Calculated properties

We ran revM06 on CaSiTeO₆ (space group P6̄c2, No. 188) (+1.5% uniaxial strain parallel to [0001]) and found that its calculated bandgap energy is 7.5 eV. We ran PBEsol on CaTl2I4 (space group C2/m) (at 2 GPa) and found that its calculated bandgap energy is 2.4 eV. We ran PBEsol on Sc₂Al₂AsS₃ (space group Imm2, No. 44) and found that its polycrystalline longitudinal sound velocity is 5.684 km s⁻¹, its speed of sound (shear waves, polycrystal) is 2.988 km s⁻¹ and its Debye temperature ΘD from the average sound velocity is 382.1 K. We ran HLE17 on BaSr₂CaO₄ (space group P4/mmm, No. 123) (remark: doubtful) and found that its hole effective mass (harmonic mean over directions) is 1.028 mₑ. We ran r2SCAN+SOC on Pd₆In₃HfGa₂ (space group Cmmm, No. 65) and found that its DOS near EF (about ±0.4 eV) is 0.316 states/eV per atom and its E_mix (ref. Pd₂InHf and Pd₂InGa, both P4/mmm) is -21.43 meV per atom. When anti-CdI2-type dititanium oxide (space group P3̄m1, No. 164) (-2% uniaxial strain parallel to [11̄00]) is calculated with r2SCAN+D3(BJ)-ATM, the volume is 12 Å³/atom. We ran HSE03 on RhCuAl2 (space group P4/mmm) (remark: without LO-TO splitting) and found that its highest Γ-point phonon frequency is 325 cm^-1. We ran N12 on AgCdIrH₆ (space group F4̄3m, No. 216) and found that its volume is 9 Å³/atom. When PtAl3 (space group P63/mmc) is calculated with MS-B86bl, the DOS near EF (about ±0.2 eV) is 0.439 states/eV per atom. We ran HSE06 on Sc₃Sb₂ (space group R3̄m, No. 166) and found that its lowest zone-centre optic mode frequency (negative when imaginary) is 33.90 cm^-1. We ran HSE06 on A15 Ti3Hg (space group Pm-3n) and found that its lowest zone-centre optic mode frequency (negative when imaginary) is 99.83 cm^-1. When magnesium sulfide (space group F4̄3m, No. 216) is calculated with B1WC, the calculated bandgap energy is 4.4 eV.